| formula | theory | remark | log₁₀ of the forward rate constant kf (s⁻¹) at 200 °C | log₁₀ of the forward rate constant kf (s⁻¹) at 300 °C | log₁₀ of the forward rate constant kf (s⁻¹) at 400 °C | log10 of the site-normalized backward rate constant in s⁻¹ at unit coverages, 300 °C | base-10 logarithm of the reactive sticking coefficient at 300 °C |
|---|---|---|---|---|---|---|---|
| the reaction Ru(EtCp)2* → Ru(cyclo[C(CHCH3)CHCHCHCH])(EtCp)* + H* on Ru(0001) | harmonic transition-state theory on optB88-vdW//rev-vdW-DF2 | the same calculation in rev-vdW-DF2 missed its lab check on barriers | 8.6 | 9.4 | 10.0 | -7.4 | 0.0 |